Calculated properties

Crystal	System	Method	Remark	Result
amorphous InGaZnO4	Zn atom (bonded to 4 O; 3.12 Å from the defect) at interstitial H (charge -1; as a hydroxyl; nearest metals Zn at 2.5 Å, Ga at 2.7 Å, Zn at 2.7 Å, In at 2.8 Å and Zn at 2.8 Å)	HSE06 on r2SCAN geometries	such values missed their lab check; a learned potential made the glass; metals trap two of the electrons, and in HSE06 such forms are almost never as stable as charge +1; includes a lasting rearrangement of the glass	quadrupole coupling C_Q of ⁶⁷Zn 29.0 MHz
L12 Al3Sc Σ5 (310)[001] symmetric tilt boundary with Mn replacing Al	number of solute atoms per unit GB area = 1.89 nm⁻²	GGA-PBEsol	-	magnetic moment of the Mn solute 2.17 μB
wurtzite GaN co-doped with Li (2.08% of cation sites) and Ti (4.17% of cation sites)	zero pressure, one Ga45Ti2LiN48 SQS	r2SCAN+rVV10	the same calculation in HSE06 missed its lab check	calculated band gap (counting any defect levels) 2.0 eV
neutral Ga–As bond hydrolysis in GaCl2(H2O)–AsH2 (GaAs cluster model) in water	3 extra explicit H2O, pure water, hydrolysis reaction	PBE0-D3(BJ)/SMD//B3LYP-D4	this method missed its lab check; includes the metal's uptake of water; the metal may hold too few waters	Gibbs energy of the reactant complex relative to the separated reactants (25 °C) -10.5 kJ/mol; Gibbs energy of the first transition state relative to the separated reactants (H transfer, 25 °C) 47.6 kJ/mol; Gibbs energy of the intermediate relative to the separated reactants (with the bond whole and no new group other than water on the metal, 25 °C) 30.2 kJ/mol; Gibbs energy of the second transition state relative to the separated reactants (Ga-As breaks, 25 °C) 50.1 kJ/mol; Gibbs energy of the product complex relative to the separated reactants (25 °C) 6.0 kJ/mol